| Compound | Symmetry | Case | Method | Remark | Result | lab value |
|---|---|---|---|---|---|---|
| CoCu2Al4 | C2/m | (100) surface plane, 12.5 Å film | EAM (force field) | - | surface formation energy 1.34 J/m² | - |
| Ga2Al2NP3 | Cm | (010) surface plane, 5.5 Å film | TASK | - | ionization energy 5.50 eV | - |
| Ti3NbC2N2 | Cmmm | neutral Va_C defect, 32-atom cell | hybrid DFT (HSE06) | - | N(E) within ~0.4 eV of E_F 0.304 states/eV per atom | - |
| La2NiZnO6 | R-3 | (11-20) surface plane, 11.0 Å film | DFT (PBEsol) | - | ionization energy 6.10 eV | - |
| ZrCo3B2 | R-3m | - | vdW-DF-cx | - | N(E) within ~0.4 eV of E_F 0.564 states/eV per atom | - |
| HfTiPd4Al2 | P-6m2 | - | PET-MAD-S 1.6 (machine-learned potential) | without LO-TO splitting | highest optical phonon frequency at Γ 331 1/cm | - |
| NaMoF6 | Fm-3m | (001) surface plane, 12.6 Å film | SOGGA | doubtful: it includes the strain energy of another functional's geometry | surface formation energy 0.08 J/m² | - |
| α-TeO2 | P41212 | - | DFT (PBEsol) | - | calculated largest E_g near the Fermi energy 2.882 eV; calculated HOMO-LUMO energy gap ΔE_HL 2.882 eV | optical gap = 3.75 eV (α) |